Simulation summary

Q: What does MACE-MPA-0+D3(BJ) (machine-learned potential) give for ordered LiTa0.5Nb0.5O3 (R3, rhombohedral)?
A: The energy relative to the composition-weighted average of LiTaO3 and LiNbO3 in their R3c forms is -6.310 meV/atom.